Computed values

With HSE06+BSE, we obtain for SrCaWMoO$_8$ (I-4) a binding energy of the lowest direct exciton of 1.867 eV, an energy of the lowest bright exciton of 3.957 eV and a refractive index at 589 nm with excitons of 2.015. With HSE06+BSE, we obtain for scheelite-type HfGeO$_4$ a binding energy of the lowest direct exciton of 0.442 eV, an energy of the lowest bright exciton of 5.883 eV and a refractive index at 589 nm with excitons of 2.107.